DFT results

r2SCAN with independent particles and HSE06's gap, at 589 nm run on AuSeO3 (space group P-1) finished: birefringence at 589 nm (if below the direct band gap) = 0.431, index of refraction at λ = 589 nm (if hν is below the direct bandgap) = 2.25
r2SCAN+U with independent particles and r2SCAN+U's gap, at 589 nm run on MgV2O5 (space group Cmcm) finished: birefringence at 589 nm (if below the direct band gap) = 0.245, index of refraction at λ = 589 nm (if hν is below the direct bandgap) = 2.14
r2SCAN with independent particles and HSE06's gap, at 589 nm run on BaAl(BO3)F2 (space group P-62c) finished: birefringence at 589 nm (if below the direct band gap) = 0.032, index of refraction at λ = 589 nm (if hν is below the direct bandgap) = 1.63
r2SCAN with independent particles and HSE06's gap, at 589 nm run on Lu2TeO6 (space group P42/mnm) finished: birefringence at 589 nm (if below the direct band gap) = 0.084, index of refraction at λ = 589 nm (if hν is below the direct bandgap) = 1.95
r2SCAN+U with independent particles and r2SCAN+U's gap, at 589 nm run on CoTi2O5 (space group Cmcm) finished: birefringence at 589 nm (if below the direct band gap) = 0.157, index of refraction at λ = 589 nm (if hν is below the direct bandgap) = 2.46
r2SCAN with independent particles and G0W0's gap, at 589 nm run on Cd4BeS5 (space group I-4) finished: birefringence at 589 nm (if below the direct band gap) = 0.009, index of refraction at λ = 589 nm (if hν is below the direct bandgap) = 2.36
r2SCAN with independent particles and HSE06's gap, at 589 nm run on Al4C2SeS (space group P3m1) finished: birefringence at 589 nm (if below the direct band gap) = 0.096, index of refraction at λ = 589 nm (if hν is below the direct bandgap) = 2.52
r2SCAN+U with independent particles and r2SCAN+U's gap, at 589 nm run on Cu3ZnV4O14 (space group P1) finished: birefringence at 589 nm (if below the direct band gap) = 0.334, index of refraction at λ = 589 nm (if hν is below the direct bandgap) = 2.48